MoRhAl (I4mm, #107) by PET-OMat-S (machine-learned potential) (remark: without LO-TO splitting) -> maximum zone-center phonon frequency (no LO-TO splitting) 347 1/cm
HfNi3Zn4 (I4/mmm) by MACE-MPA-0 (machine-learned potential) (remark: without LO-TO splitting) -> maximum zone-center phonon frequency (no LO-TO splitting) 250 1/cm